Hg3 Se4 Te2 Zn3 [Cm] by r2SCAN meta-GGA => shortest distance from Zn to its first shell of neighbours 2.448 Å, longest distance from Zn to its first shell of neighbours 2.661 Å